rhombohedral Al1 Nb1 O6 Sr2 [R-3m, No. 166] / DFT (r2SCAN) / cell volume per atom: 12 A^3/atom
CoRhO3 [Pna21] / DFT (r2SCAN) / cell volume per atom: 9 A^3/atom